When NiCoTe$_{2}$ [Ibam] is calculated with r2SCAN+rVV10, the energy of exfoliation is 30.2 meV/Å^2, the per-atom exfoliation energy is 105 meV per atom, the N(E$_{F}$) of the monolayer is 0.61 per eV per atom, the Φ$_{monolayer}$ is 4.65 eV and the M$_{tot}$ (monolayer) is 2.59 μB per formula unit. We ran HSE06 on the La$_{Hf}$–Lu$_{Hf}$ pair in monoclinic HfO$_{2}$ and found that its pairing energy (La$_{Hf}$[-] + Lu$_{Hf}$[-] -> (La$_{Hf}$–Lu$_{Hf}$)[2-], energy cost of separating the pair) is -0.15 eV. We ran r2SCAN with HSE06 band edges on O vacancy in β-MgMoO4 [C2/m] (site 8j at 0.14 0.36 0.61) and found that its ZPL (h⁺ capture at q = +1) is 2.81 eV, its reorganisation energy λ for hole capture by a centre of charge +1 is 1.18 eV, its avg. phonon energy (h⁺ capture at q = +1) is 66 meV, its lower-bound Huang-Rhys factor for capture of a hole by the defect with charge +1 is 17.9, its classical hole capture barrier (q = +1) is 0.56 eV and its luminescence band maximum for radiative capture of a hole by the defect with charge +1 is 1.63 eV. We ran r2SCAN with HSE06 band edges on interstitial H in KSc2F7 [Cmmm] (in the growth that favours it most) and found that its formation energy in the +1 charge state with the Fermi level at the valence band maximum is -3.61 eV, its formation energy in the 0 charge state with the Fermi level at the valence band maximum is 3.15 eV and its formation energy in the -1 charge state with the Fermi level at the valence band maximum is 8.14 eV. When a random solid solution of AgGaTeS [I-42d] is calculated with r2SCAN+rVV10, the volume per atom is 25.3 Å^3/atom. We ran HSE06 on the N$_{S}$ defect in Ge$_{2}$S$_{3}$ [Pnma] (4c site (0.27, 0.25, 0.71)) and found that its ε(+/-) − E$_{v}$ is 0.26 eV and its E$_{c}$ − ε(+/-) is 0.73 eV. We ran r2SCAN with HSE06 band edges on NaLuS$_{2}$ [R-3m] and found that its p-type pinning level above the valence band edge is 0.37 eV and its n-type doping limit below the CBM is -0.55 eV. When the v$_{O}$[0] defect in rock-salt SrO (q = 0) is calculated with CCSD(T) embedded in RPA+ (remark: this method missed its lab check), the formation energy E$_{f}$ for μ = ½E(isolated O$_{2}$) is 7.00 eV. When a self-localized electron in Mg$_{3}$ZnO$_{4}$ [Pmmm] is calculated with r2SCAN (remark: no self-trapped carrier was found), the energy gain of the trapped state over the delocalized state is 0.00 eV. When interstitial Mo (Mo$_{i}$) diffusion in 4H-SiC [P6$_{3}$mc] (q = 0) is calculated with HSE06 (remark: The lowest form's or the saddle's largest moves, in the smaller cell and then in HSE06, add up to over 0.8 Å, so HSE06's value is less sure; If the spin changes on the way, to 2 unpaired electrons, the barrier in r2SCAN could be as low as 3.34 eV), the migration barrier within the (0 0 1) plane is 3.71 eV. When the F$_{Te}$ defect in YCuTeS [P2$_{1}$/c] (at the chemical potential limit most favorable to the defect) is calculated with r2SCAN with HSE06 band edges, the formation energy with the Fermi level at midgap is 2.31 eV. We ran r2SCAN with HSE06 band edges on the v$_{Fr}$ defect in Fr$_{3}$Lu(PO$_{4}$)$_{2}$ [P-3m1] (crystallographic site 2d, x/a = 1/3, y/b = 2/3, z/c = 0.23) (remark: further charges may be stable) and found that its emission bandwidth at 300 K for electron capture by a center of charge 0 is 0.78 eV.